DFT results

CsRbAgSb (P21/m)
functional: GGA-PBEsol
lowest zone-center optical phonon frequency (negative if imaginary): 35.72 cm⁻¹

KBrF2 (P63/mmc)
functional: r²SCAN
lowest zone-center optical phonon frequency (negative if imaginary): -26.83 cm⁻¹
mean clamped-ion dielectric constant: 2.156
zero-frequency electronic refractive index (directional average): 1.468
n_e − n_o: 0.222

beta-AuSe, under uniaxial strain of +0.5% in the [001] direction
functional: HSE06+D3(BJ)
lowest zone-center optical phonon frequency (negative if imaginary): 55.95 cm⁻¹

Pb2SnI6 (lead tin iodide) (R-3m)
functional: r2SCAN+rVV10
lowest zone-center optical phonon frequency (negative if imaginary): 13.19 cm⁻¹

BiSbSeTe2 (P2/m), +1.5% uniaxial strain along [010], other dimensions held
functional: rVV10
lowest zone-center optical phonon frequency (negative if imaginary): 37.55 cm⁻¹

SrSn4Se5 (strontium tin selenide) (Immm)
functional: GGA-PBEsol
lowest zone-center optical phonon frequency (negative if imaginary): 23.40 cm⁻¹

YNbO4 (Cmcm)
functional: MACE-MPA-0 (machine-learned potential)
lowest zone-center optical phonon frequency (negative if imaginary): 80.82 cm⁻¹

Sn2NbTe2 (tin niobium telluride) (I4/mmm)
functional: HSE06+D3(BJ)
lowest zone-center optical phonon frequency (negative if imaginary): 71.38 cm⁻¹

NaInSnF6 (sodium indium tin fluoride) (P312), -0.5% (0001) biaxial strain
functional: SevenNet-0 (machine-learned potential)
lowest zone-center optical phonon frequency (negative if imaginary): 42.91 cm⁻¹

intermetallic Sc2RuCd2 (I4/mmm), fixed Sc2RuZn2 cell
functional: HSE
lowest zone-center optical phonon frequency (negative if imaginary): 117.9 cm⁻¹

Ag2Ga2S3Te (C2)
functional: revPBE0
lowest zone-center optical phonon frequency (negative if imaginary): 34.84 cm⁻¹

HfTiN2O (I4mm), -0.8% biaxial strain in the (110) plane
functional: BLYP+U
lowest zone-center optical phonon frequency (negative if imaginary): 172.3 cm⁻¹
mean clamped-ion dielectric constant: 6.526
zero-frequency electronic refractive index (directional average): 2.555

InGa3Sb4 (indium gallium antimonide) (R3m)
functional: GGA-PBEsol
lowest zone-center optical phonon frequency (negative if imaginary): 30.34 cm⁻¹

intermetallic Fe3Cu4Ga (P4/mmm), fixed Fe3Co4Ga cell
functional: GGA-PBEsol
lowest zone-center optical phonon frequency (negative if imaginary): -70.03 cm⁻¹

In2AlNP2 (I-4m2)
functional: GGA-PBEsol
lowest zone-center optical phonon frequency (negative if imaginary): 90.03 cm⁻¹
isotropic average of the lattice thermal conductivity tensor at room temperature: 22.46 W/m-K
κ_L perpendicular to c at room temperature: 25.54 W/m-K
direction-averaged lattice contribution to the thermal conductivity at room temperature with every element isotopically pure: 22.50 W/m-K

Mg2TaAlB8 (magnesium tantalum aluminum boride) (P6/mmm)
functional: HSE
lowest zone-center optical phonon frequency (negative if imaginary): 88.50 cm⁻¹